Q: What does PET-OMAD-S (machine-learned potential) give for hexagonal As1 Cs2 Sc1 Se1 (#187)?
A: The volume is 39.4 Å^3/atom.

Task: estimate the PET-MAD-S 1.6 (machine-learned potential) result for orthorhombic S1 Se1 Sn1 (#74).
Answer: volume 25.3 Å^3/atom

Q: What does PET-OMat-S (machine-learned potential) give for Hf3WO8 (Cmmm)?
A: The volume is 12.7 Å^3/atom.

Q: What does PBE give for orthorhombic Ge1 Pd2 Si1 (#31)?
A: The volume is 15.8 Å^3/atom.